| compound | system | method | perpendicular height of nitrogen measured from the outermost atoms of the clean surface [Å] | distance from the nitrogen atom to its nearest molybdenum neighbor [Å] | minimum separation between this N and the remaining N adatoms [Å] | Bader net atomic charge Q(N) [e] |
|---|---|---|---|---|---|---|
| N adatom on the stepped Mo(321) surface | 6 N* per cell, areal density 10.8 nm⁻², weakest-binding N at its minimum-energy site, other N* staying adsorbed | rev-vdW-DF2 | -0.99 | 1.96 | 2.77 | -1.34 |